Computed values

According to HSE, the (130) surface of Ba2BiAlS5 (Cmc21) (ending in S over 2 S and S, from the bulk band edges) has an ionization potential of 6.09 eV. At the HSE level, the (001) surface of Ag2SiO3 (P212121) (ending in Ag over O, from the bulk band edges) shows an ionization potential of 5.89 eV. According to r2SCAN+rVV10, the (100) surface of Bi3AsSe3 (P21/m) (ending in Se over Bi, from the bulk band edges) has an ionization potential of 5.14 eV. When SnS2 (P-3m1) is measured, the ionisation energy is 6.44 eV (single crystal, 300 K, slight surface contamination, possible band bending, XPS). According to HSE, the (0001) 4H-SnS2 surface (S-terminated, with Sn beneath, from the bulk band edges) has an ionization potential of 7.30 eV.